Within r²SCAN+rVV10 with HSE06 band edges, a Se vacancy in NaSmSe₂ [R-3m] (remark: further charges may be stable; 4f levels left out) is found to have an E(2+/1+) - E_VBM of 1.57 eV and an E_CBM - E(2+/1+) of 0.97 eV.
Ca(NH₃)(H₅BN)₂ [P2₁/c] was studied in hybrid DFT (HSE06), where its theoretical Eg (monolayer) equals 5.28 eV.
Within hybrid DFT (HSE06), the (10-11) surface of YZnPO [R-3m] (ending in Zn over P and O, from the bulk band edges) is found to have an EA of 2.03 eV.
InMoF₆ [C2/m] was studied in r²SCAN+U+rVV10, where its nearest-neighbour In–F distance equals 2.05 Å and its nearest-neighbour Mo–F distance equals 2.05 Å.
AmSe2Cl2 [C2/m] was studied in r²SCAN+rVV10, where its net magnetisation M of the isolated layer equals 6 μB per formula unit, its vertical distance between the top and bottom atoms of a layer equals 3.79 Å, its bulk interlayer spacing equals 6.21 Å and its minimum interlayer atom–atom distance equals 3.46 Å.
A Ge vacancy in BaRh₂Ge₄S₆ [Pbca] (8c site (0.08, 0.62, 0.92), most favorable growth conditions for this defect) was studied in r²SCAN with HSE06 band edges (remark: further charges may be stable), where its defect formation energy E^f for a mid-gap Fermi level equals 1.46 eV.
Within r²SCAN with HSE06 band edges, Ca on the Zn site in garnet-type Ca₃Zn₃Te₂O₁₂ (in the growth environment that most promotes this defect) is found to have a defect formation energy E^f for a mid-gap Fermi level of 1.44 eV.
Within DFT (r2SCAN), the Hf₃TaC₄(01-18) surface [R-3m] (Hf₃TaC₄ termination above Hf₃TaC₄) is found to have a work function of 3.65 eV.
A Mg vacancy in MgCd₄Te₅ [R3m] was studied in r²SCAN+rVV10 with HSE06 band edges, where its PL FWHM (300 K, electron capture, initial charge -1) equals 0.36 eV.
the HfFeRhGa(110) surface [F-43m] (HfFeRhGa termination above HfFeRhGa) was studied in DFT (r2SCAN), where its Hf surface-atom displacement along the outward normal, referenced to the slab center equals 0.03 Å, its Fe surface-atom displacement along the outward normal, referenced to the slab center equals 0.05 Å, its Rh surface-atom displacement along the outward normal, referenced to the slab center equals -0.06 Å and its Ga surface-atom displacement along the outward normal, referenced to the slab center equals 0.05 Å.
Within r²SCAN+rVV10, the Ba₂YInSe₅(100) surface [Cmc2₁] (Ba₂YInSe₅ termination above Ba₂YInSe₅) is found to have a surface energy of 0.89 J/m2.
Within DD-RSH-CAM, an O vacancy in ZnZrNb₂O₈ [P2] (2e site (0.28, 0.8, 0.81)) (remark: further charges may be stable) is found to have an E(2+/1+) - E_VBM of 4.18 eV, an E_CBM - E(2+/1+) of 1.63 eV, an E(1+/0) - E_VBM of 4.52 eV and a donor ionization energy (1+/0) of 1.29 eV.